A vacancy–lithium defect pair (v_{Zn}–Li_{Zn}) in zinc-blende ZnSe (charge -1, atom: Li with 4 Se at 2.44 to 3.13 Å, part of the defect) was studied in PBEsol ΔSCF on r2SCAN geometries (remark: such values missed their lab check, which had only other elements), where its Li 1s core-level shift with respect to Li_Zn in the -1 charge state equals 0.85 eV.